Computed values

Au incorporated on the Ru sublattice (next to 2 Pt, 4 Rh and 6 Ru) in PtRhRu$_2$ (Pmm2, no. 25) (doped with 6.25% gold) was studied in GGA-PBEsol, where its density of states within about 0.4 eV of the Fermi energy equals 1.267 states/eV per atom.
Within r²SCAN+D3(BJ), a free-standing 2D crystal of In$_2$SeS (Pm, no. 6) (1 monolayer) is found to have a calculated VBM–CBM gap of 2.17 eV.